First-principles data

amorphous-phase InGaZnO4, O atom (bonded to 3 Ga; 2.72 Å from the defect) at an O vacancy (charge 0; the missing O was bonded to 1 In, 1 Ga and 1 Zn; nearest metals Zn at 1.6 Å, Ga at 1.9 Å, In at 1.9 Å, Ga at 2.6 Å and Ga at 3.0 Å) by r²SCAN (remark: such values missed their lab check; a learned potential made the glass) → ¹⁷O quadrupolar coupling constant C_Q 6.19 MHz, η (EFG) 0.31